First-principles data

crystal & symmetry & case & method & remark & formation enthalpy [eV/atom] \\
\hline
Mn3Pt4In & I4/mmm & - & r2SCAN & not the ground state; doubtful: it includes the strain energy of another functional's geometry & -0.65 \\
NiCo$_{2}$Mo$_{3}$Si$_{3}$ & No. 156 & - & mBEEF & doubtful: it includes the strain energy of another functional's geometry & 0.07 \\
InV$_{2}$ & No. 63 & - & PBEsol & doubtful: the cells may differ in a second way, such as a distortion that only some of them made, so their differences needn't come from the stated change & 0.13 \\
YTiNbIr2 & I-4m2 & - & vdW-DF-cx & doubtful: it includes the strain energy of another functional's geometry & -0.66 \\
Rb2SiSb2 & Ibam & - & PBEsol & - & -0.30 \\
NiAuIn4 & P4/mmm & - & PBEsol & - & -0.20 \\
Zn$_{2}$Ge$_{3}$ & No. 12 & - & r2SCAN & - & 0.31 \\
AlZn$_{3}$La & No. 107 & - & PET-OMat-S (machine-learned potential) & - & -0.39 \\
PdHf$_{2}$As$_{4}$ & No. 115 & - & r2SCAN & - & -0.76 \\
ordered ScBiTe$_{0.5}$Se$_{0.5}$ & No. 99 & - & MS1 & doubtful: it includes the strain energy of another functional's geometry & -0.87 \\
AlIn$_{5}$P$_{2}$As$_{4}$ & No. 99 & - & HSE06 & doubtful: it includes the strain energy of another functional's geometry & -0.08 \\
OsCoYGe$_{2}$ & No. 119 & - & MACE-MPA-0 (machine-learned potential) & - & -0.50 \\
V$_{2}$TiC$_{2}$ & No. 71 & - & RPA@r²SCAN & - & -0.65 \\
Ta2NbIr3Ga3 & Amm2 & Amm2 order with 67% unlike pairs & PBEsol & - & -0.58 \\
AlCoSc$_{2}$ & No. 123 & - & r2SCAN & - & -0.46 \\
Bi$_{2}$ZnZr$_{6}$ & No. 189 & - & HSE06 & - & -0.44 \\
Bi2Sb2O3 & R-3m & - & rev-vdW-DF2 & - & -0.75 \\
Al$_{2}$Ru$_{2}$TaGe & No. 139 & - & MS0 & doubtful: it includes the strain energy of another functional's geometry & -0.54 \\
Ag3TlTiS4 & P-43m & - & HSE06 & - & -0.68 \\
Al$_{4}$Nb$_{2}$La & No. 139 & - & r2SCAN & - & -0.40 \\
BiGaS & No. 166 & - & SevenNet-0 (machine-learned potential) & doubtful: it includes the strain energy of another functional's geometry & -0.34 \\
GeSb$_{2}$S$_{4}$ & No. 119 & - & revTPSS & doubtful: it includes the strain energy of another functional's geometry & -0.17 \\
VCo$_{2}$Si$_{2}$ & No. 139 & - & PET-OMat-S (machine-learned potential) & - & -0.35 \\
Cu$_{3}$Pd$_{2}$Ni$_{2}$Mn & No. 99 & - & PET-OMat-S (machine-learned potential) & - & -0.08 \\